1. amorphous ternary oxide containing gallium and zinc in a mole ratio of 5 to 1, O atom (of a hydroxyl; neighbours Ga at 1.89 Å (which has 4 O), Ga at 1.94 Å (4 O); H at 0.968 Å; 0.97 Å from the defect) at interstitial H (charge +1; as a hydroxyl; nearest metals Ga at 2.5 Å, Ga at 2.6 Å, Ga at 3.1 Å, Ga at 3.4 Å and Ga at 3.5 Å), 1 eV broadening applied, energy calibrant: measured ZnO peak: r²SCAN with a full core hole (remark: such values missed their lab check; a learned potential made the glass) rising-edge energy at 0.25 Mb in the O K-edge absorption spectrum 534.65 eV, intensity-weighted mean energy of the O K-edge absorption (528–548 eV) 539.49 eV, O K-edge NEXAFS peak position (1st of 4) 536.4 eV, photon energy of O K-edge absorption peak 2 of 4 539.4 eV, energy of the 3rd of 4 peaks in the O K-edge XAS spectrum 543.6 eV, energy position of peak 4 of 4 in the O K-edge X-ray absorption near-edge structure 546.0 eV
2. amorphous ternary oxide containing indium and gallium in a mole ratio of 3 to 1, O atom (neighbours In at 2.13 Å (which has 6 O), In at 2.21 Å (6 O), In at 2.31 Å (6 O), In at 2.64 Å (7 O)), non-defective cell, melt-quench realization 8, spectrum broadened by 1 eV, photon energies calibrated using the experimental ZnO peak: LAK with a full core hole on r²SCAN geometries (remark: such values missed their lab check; a learned potential made the glass) rising-edge energy at 0.25 Mb in the O K-edge absorption spectrum 531.32 eV, intensity-weighted mean energy of the O K-edge absorption (528–548 eV) 537.79 eV, O K-edge NEXAFS peak position (1st of 2) 533.0 eV, photon energy of O K-edge absorption peak 2 of 2 536.0 eV
3. a-In–Ga–Zn–O with cation ratio In:Ga:Zn = 3:2:1, O atom (of a hydroxyl; neighbours Ga at 1.90 Å (which has 4 O), Zn at 2.00 Å (5 O); H at 1.000 Å; 1.0 Å from the defect) at interstitial H (charge +1; as a hydroxyl; nearest metals Ga at 2.2 Å, Ga at 2.4 Å, Zn at 2.5 Å, In at 3.0 Å and In at 3.0 Å), 1 eV broadening applied, energy calibrant: measured ZnO peak: LAK with a full core hole on r²SCAN geometries (remark: such values missed their lab check; a learned potential made the glass) rising-edge energy at 0.25 Mb in the O K-edge absorption spectrum 533.74 eV, intensity-weighted mean energy of the O K-edge absorption (528–548 eV) 539.64 eV, energy of the sole O K-edge XANES peak 539.1 eV
4. amorphous ternary oxide containing indium and gallium in a mole ratio of 2 to 1, O atom (neighbours Ga at 1.93 Å (which has 5 O), In at 2.11 Å (6 O), In at 2.18 Å (5 O); 1.87 Å from the defect) at an O vacancy (charge +2; the missing O was bonded to 3 In and 1 Ga; nearest metals Ga at 2.1 Å, In at 2.2 Å, In at 2.6 Å, In at 2.6 Å and Ga at 3.3 Å), 1 eV broadening applied, energy calibrant: measured ZnO peak: r²SCAN with a full core hole (remark: such values missed their lab check; a learned potential made the glass) rising-edge energy at 0.25 Mb in the O K-edge absorption spectrum 531.59 eV, intensity-weighted mean energy of the O K-edge absorption (528–548 eV) 538.40 eV, O K-edge NEXAFS peak position (1st of 3) 534.0 eV, photon energy of O K-edge absorption peak 2 of 3 539.3 eV, energy of the 3rd of 3 peaks in the O K-edge XAS spectrum 545.9 eV
5. amorphous ternary oxide containing gallium and zinc in a mole ratio of 1 to 5, O atom (of a hydroxyl; neighbours Zn at 1.92 Å (which has 4 O), Zn at 2.07 Å (4 O), Zn at 2.09 Å (4 O); H at 0.997 Å; 1.0 Å from the defect) at interstitial H (charge +1; as a hydroxyl; nearest metals Zn at 2.3 Å, Zn at 2.4 Å, Zn at 2.5 Å, Zn at 2.7 Å and Zn at 3.0 Å), 1 eV broadening applied, energy calibrant: measured ZnO peak: r²SCAN with a full core hole (remark: such values missed their lab check; a learned potential made the glass) rising-edge energy at 0.25 Mb in the O K-edge absorption spectrum 533.85 eV, intensity-weighted mean energy of the O K-edge absorption (528–548 eV) 539.65 eV, O K-edge NEXAFS peak position (1st of 2) 538.4 eV, photon energy of O K-edge absorption peak 2 of 2 544.5 eV
6. amorphous In-Ga-Zn oxide (In:Ga:Zn = 4:2:3), O atom (neighbours Zn at 1.94 Å (which has 4 O), Zn at 2.06 Å (4 O), In at 2.15 Å (5 O), In at 2.21 Å (5 O)), defect-free, quenched sample 5, 1 eV broadening, energy scale calibrated to ZnO's measured peak: LAK with a full core hole on r²SCAN geometries (remark: such values missed their lab check; a learned potential made the glass) rising-edge energy at 0.25 Mb in the O K-edge absorption spectrum 531.39 eV, intensity-weighted mean energy of the O K-edge absorption (528–548 eV) 538.52 eV, O K-edge NEXAFS peak position (1st of 5) 533.7 eV, photon energy of O K-edge absorption peak 2 of 5 535.3 eV, energy of the 3rd of 5 peaks in the O K-edge XAS spectrum 537.5 eV, energy position of peak 4 of 5 in the O K-edge X-ray absorption near-edge structure 541.9 eV
7. amorphous ternary oxide containing indium and gallium in a mole ratio of 1 to 5, O atom (neighbours Ga at 1.88 Å (which has 4 O), Ga at 1.88 Å (4 O), Ga at 1.94 Å (4 O)), non-defective cell, melt-quench realization 5, spectrum broadened by 1 eV, photon energies calibrated using the experimental ZnO peak: LAK with a full core hole on r²SCAN geometries (remark: such values missed their lab check; a learned potential made the glass) rising-edge energy at 0.25 Mb in the O K-edge absorption spectrum 532.89 eV, intensity-weighted mean energy of the O K-edge absorption (528–548 eV) 538.90 eV, O K-edge NEXAFS peak position (1st of 3) 534.6 eV, photon energy of O K-edge absorption peak 2 of 3 538.2 eV, energy of the 3rd of 3 peaks in the O K-edge XAS spectrum 542.5 eV
8. a-In–Ga–Zn–O with cation ratio In:Ga:Zn = 5:1:6, O atom (neighbours Zn at 1.95 Å (which has 4 O), Zn at 2.01 Å (5 O), Zn at 2.04 Å (4 O), Zn at 2.07 Å (4 O)), non-defective cell, melt-quench realization 5, spectrum broadened by 1 eV, photon energies calibrated using the experimental ZnO peak: r²SCAN with half a core hole (remark: such values missed their lab check; a learned potential made the glass) rising-edge energy at 0.25 Mb in the O K-edge absorption spectrum 532.01 eV, intensity-weighted mean energy of the O K-edge absorption (528–548 eV) 538.41 eV, O K-edge NEXAFS peak position (1st of 3) 535.5 eV, photon energy of O K-edge absorption peak 2 of 3 536.9 eV, energy of the 3rd of 3 peaks in the O K-edge XAS spectrum 545.9 eV